First-principles data

When a triangular 6-atom Rh island on the (111) surface of Rh [Fm-3m] (unreconstructed, one layer high on the crystal's own sites, 6×6 cell, bounded by A steps (square microfacets)) is calculated with DFT (PBEsol), the E_vac − EF is 4.9 eV.

When one layer of pseudomorphic Ru on Pt(111) is calculated with r2SCAN+rVV10 (remark: the slab's magnetism may be an artefact; the added element's arrangement is assumed), the E_vac − EF is 5.3 eV.

We ran LDA on rescaled PBEsol geometries on the (12 5 5) facet of W [Im-3m, no. 229] (stepped surface with (211) terraces, unreconstructed) (remark: not checked against measurements) and found that its E_vac − EF is 4.5 eV.